Computed values

When a near-interface carbon interstitial in SiO2/4H-SiC(11-20) (4.6 Å into the amorphous SiO2 from interface 2, bonded to 1 O + 1 Si at charge +2, bonded to 1 O + 2 Si at charge -2) is calculated with HISS (remark: one site in one model; a metastable level in HSE06; includes a wider rearrangement of the stack; the same calculation in HSE06 missed its lab check), the Et − Ev (+1/0), 4H-SiC is 0.54 eV.